{"formula": "Ba7SrTi8O24", "sg": "I4mm", "case": "interstitial N", "xc": "r2SCAN, against HSE06's band edges", "defect donor level below the conduction band edge [eV]": 1.39, "energy of the defect's acceptor level (E_VBM = 0) [eV]": 2.25, "deepest defect level measured from the nearest band edge [eV]": 1.39}
{"formula": "bismuth tantalate", "sg": "Pnna", "case": "Mn substitutional on Bi", "xc": "r2SCAN, against HSE06's band edges", "defect donor level below the conduction band edge [eV]": 3.23, "energy of the defect's acceptor level (E_VBM = 0) [eV]": 2.24, "deepest defect level measured from the nearest band edge [eV]": 2.22}
{"formula": "ordered Mg₀.₂₅Hg₀.₂₅Zn₀.₅Se", "sg": "I-42m", "case": "interstitial C", "xc": "r2SCAN+rVV10, against HSE06's band edges", "defect donor level below the conduction band edge [eV]": 1.11, "deepest defect level measured from the nearest band edge [eV]": 0.87}
{"formula": "tetragonal perovskite strontium hafnate", "case": "interstitial Cl", "xc": "r2SCAN, against HSE06's band edges", "defect donor level below the conduction band edge [eV]": 3.92, "energy of the defect's acceptor level (E_VBM = 0) [eV]": 1.84, "deepest defect level measured from the nearest band edge [eV]": 1.84}
{"formula": "PdSi₆₄", "sg": "P-43m", "case": "interstitial Zn", "xc": "r2SCAN, against HSE06's band edges", "defect donor level below the conduction band edge [eV]": 0.55, "deepest defect level measured from the nearest band edge [eV]": 0.55}
{"formula": "Ga₂SiS", "sg": "I-42d", "case": "Sn substitutional on S", "xc": "r2SCAN, against HSE06's band edges", "defect donor level below the conduction band edge [eV]": 1.48, "energy of the defect's acceptor level (E_VBM = 0) [eV]": 0.94, "deepest defect level measured from the nearest band edge [eV]": 0.94}
{"formula": "ordered BeTe₀.₇₅Se₀.₂₅", "sg": "P-4m2", "case": "Pb substitutional on Se", "xc": "r2SCAN, against HSE06's band edges", "defect donor level below the conduction band edge [eV]": 1.86, "energy of the defect's acceptor level (E_VBM = 0) [eV]": 1.64, "deepest defect level measured from the nearest band edge [eV]": 0.99}
{"formula": "corundum-type Mg₄Nb₂O₉", "case": "interstitial Li", "xc": "r2SCAN, against HSE06's band edges", "defect donor level below the conduction band edge [eV]": 0.92, "deepest defect level measured from the nearest band edge [eV]": 0.92}
{"formula": "4H-silicon carbide", "case": "Tc substitutional on Si", "xc": "r2SCAN, against HSE06's band edges", "defect donor level below the conduction band edge [eV]": 1.31, "energy of the defect's acceptor level (E_VBM = 0) [eV]": 2.52, "deepest defect level measured from the nearest band edge [eV]": 1.31}
{"formula": "Ga2SnO4", "sg": "Ama2", "case": "interstitial P", "xc": "r2SCAN, against HSE06's band edges", "defect donor level below the conduction band edge [eV]": 1.88, "energy of the defect's acceptor level (E_VBM = 0) [eV]": 2.29, "deepest defect level measured from the nearest band edge [eV]": 1.88}
{"formula": "PbS", "sg": "Cmcm", "case": "interstitial N", "xc": "r2SCAN+rVV10, against HSE06's band edges", "defect donor level below the conduction band edge [eV]": 1.29, "energy of the defect's acceptor level (E_VBM = 0) [eV]": 0.63, "deepest defect level measured from the nearest band edge [eV]": 0.63}
{"formula": "Be2SnGeP4", "sg": "I-4", "case": "Co on Sn's site", "xc": "r2SCAN, against HSE06's band edges", "defect donor level below the conduction band edge [eV]": 1.46, "energy of the defect's acceptor level (E_VBM = 0) [eV]": 0.59, "deepest defect level measured from the nearest band edge [eV]": 0.62}
{"formula": "ordered Ba₀.₂₅Sr₀.₇₅TiO₃", "sg": "I4mm", "case": "Pt substitutional on Ti", "xc": "r2SCAN, against HSE06's band edges", "defect donor level below the conduction band edge [eV]": 2.54, "energy of the defect's acceptor level (E_VBM = 0) [eV]": 3.22, "deepest defect level measured from the nearest band edge [eV]": 0.80, "defect PL peak position [eV]": 1.93, "classical capture barrier [eV]": 1.51}
{"formula": "ordered CuIn₀.₅Ga₀.₅TeSe", "sg": "C2", "case": "interstitial Na", "xc": "a hydrogen-like model (on r2SCAN+rVV10's band mass)", "remark": "a hydrogen-like estimate", "defect donor level below the conduction band edge [eV]": 0.01, "deepest defect level measured from the nearest band edge [eV]": 0.01}
{"formula": "Sr₂Al₂O₅", "sg": "Ima2", "case": "Sb substitutional on Al", "xc": "r2SCAN, against HSE06's band edges", "defect donor level below the conduction band edge [eV]": 2.23, "energy of the defect's acceptor level (E_VBM = 0) [eV]": 3.86, "deepest defect level measured from the nearest band edge [eV]": 2.23}
{"formula": "Y2O2(O2)", "sg": "C2/m", "case": "interstitial H", "xc": "r2SCAN, against HSE06's band edges", "defect donor level below the conduction band edge [eV]": 3.69, "deepest defect level measured from the nearest band edge [eV]": 2.05, "energy of the defect's acceptor level (E_VBM = 0) [eV]": 2.05, "formation energy of interstitial H⁺ with the Fermi level at the valence band maximum (H₂ gas reference) [eV]": -1.24}
{"formula": "ordered CdGeAs₀.₅P₁.₅", "sg": "C2", "case": "interstitial Ni", "xc": "r2SCAN, against HSE06's band edges", "defect donor level below the conduction band edge [eV]": 1.06, "deepest defect level measured from the nearest band edge [eV]": 0.29}
{"formula": "lutetium tantalate", "sg": "P2/c", "case": "native O interstitial", "xc": "r2SCAN, against HSE06's band edges", "defect donor level below the conduction band edge [eV]": 4.77, "energy of the defect's acceptor level (E_VBM = 0) [eV]": 2.59, "deepest defect level measured from the nearest band edge [eV]": 2.59}
{"formula": "ordered Cd₀.₈₇₅Zn₀.₁₂₅Te", "sg": "F-43m", "case": "interstitial P", "xc": "r2SCAN+rVV10, against HSE06's band edges", "defect donor level below the conduction band edge [eV]": 0.84, "energy of the defect's acceptor level (E_VBM = 0) [eV]": 1.01, "deepest defect level measured from the nearest band edge [eV]": 0.77}
{"formula": "Bi₄O₄Se₃", "sg": "Amm2", "case": "Sc substitutional on Bi", "xc": "r2SCAN, against HSE06's band edges", "defect donor level below the conduction band edge [eV]": 1.20, "energy of the defect's acceptor level (E_VBM = 0) [eV]": 0.76, "deepest defect level measured from the nearest band edge [eV]": 0.47, "defect PL peak position [eV]": 0.24, "classical capture barrier [eV]": 0.02}
{"formula": "GaAlSb2", "sg": "R3m", "case": "Ti on Ga's site", "xc": "r2SCAN, against HSE06's band edges", "defect donor level below the conduction band edge [eV]": 0.70, "energy of the defect's acceptor level (E_VBM = 0) [eV]": 0.76, "deepest defect level measured from the nearest band edge [eV]": 0.29}
{"formula": "MgTe", "sg": "F-43m", "case": "Sb on Te's site", "xc": "r2SCAN+rVV10, against HSE06's band edges", "defect donor level below the conduction band edge [eV]": 2.84, "energy of the defect's acceptor level (E_VBM = 0) [eV]": 1.22, "deepest defect level measured from the nearest band edge [eV]": 1.22}
{"formula": "ordered Mg₀.₂₅Zn₀.₇₅Se", "sg": "I-42m", "case": "Sb substitutional on Se", "xc": "r2SCAN, against HSE06's band edges", "defect donor level below the conduction band edge [eV]": 2.18, "energy of the defect's acceptor level (E_VBM = 0) [eV]": 1.31, "deepest defect level measured from the nearest band edge [eV]": 1.31}
{"formula": "kyanite (Al₂SiO₅)", "sg": "P-1", "case": "interstitial P", "xc": "r2SCAN, against HSE06's band edges", "defect donor level below the conduction band edge [eV]": 2.89, "energy of the defect's acceptor level (E_VBM = 0) [eV]": 4.81, "deepest defect level measured from the nearest band edge [eV]": 3.47}
{"formula": "AgCuCdSiTe4", "sg": "I-4", "case": "Rh on Si's site", "xc": "r2SCAN+rVV10, against HSE06's band edges", "defect donor level below the conduction band edge [eV]": 0.60, "energy of the defect's acceptor level (E_VBM = 0) [eV]": 0.88, "deepest defect level measured from the nearest band edge [eV]": 0.56}
{"formula": "germanium", "case": "interstitial Al", "xc": "a hydrogen-like model (on r2SCAN's band mass)", "remark": "a hydrogen-like estimate", "defect donor level below the conduction band edge [eV]": 0.01, "deepest defect level measured from the nearest band edge [eV]": 0.01}
{"formula": "ordered Ga₀.₅Al₁.₅O₃", "sg": "P-1", "case": "interstitial In", "xc": "r2SCAN, against HSE06's band edges", "defect donor level below the conduction band edge [eV]": 1.37, "energy of the defect's acceptor level (E_VBM = 0) [eV]": 5.33, "deepest defect level measured from the nearest band edge [eV]": 2.03}
{"formula": "Bi₃AsTe₆", "sg": "R3m", "case": "interstitial Cd", "xc": "r2SCAN+rVV10, against HSE06's band edges", "defect donor level below the conduction band edge [eV]": 0.17, "deepest defect level measured from the nearest band edge [eV]": 0.17}
{"formula": "thortveitite-type indium disilicate", "case": "interstitial Al", "xc": "a hydrogen-like model (on r2SCAN's band mass)", "remark": "a hydrogen-like estimate", "defect donor level below the conduction band edge [eV]": 0.07}
{"formula": "sinoite (disilicon dinitride oxide)", "case": "interstitial H", "xc": "r2SCAN, against HSE06's band edges", "defect donor level below the conduction band edge [eV]": 2.75, "energy of the defect's acceptor level (E_VBM = 0) [eV]": 3.86, "deepest defect level measured from the nearest band edge [eV]": 2.75, "formation energy of interstitial H⁺ with the Fermi level at the valence band maximum (H₂ gas reference) [eV]": -1.12}
{"formula": "β-indium monoselenide", "case": "interstitial F", "xc": "r2SCAN+rVV10, against HSE06's band edges", "defect donor level below the conduction band edge [eV]": 0.63, "energy of the defect's acceptor level (E_VBM = 0) [eV]": 0.57, "deepest defect level measured from the nearest band edge [eV]": 0.57}
{"formula": "Ag₃Cu₃P₂S₈", "sg": "P1", "case": "Cr substitutional on Ag", "xc": "r2SCAN, against HSE06's band edges", "defect donor level below the conduction band edge [eV]": 1.42, "energy of the defect's acceptor level (E_VBM = 0) [eV]": 2.20, "deepest defect level measured from the nearest band edge [eV]": 0.92}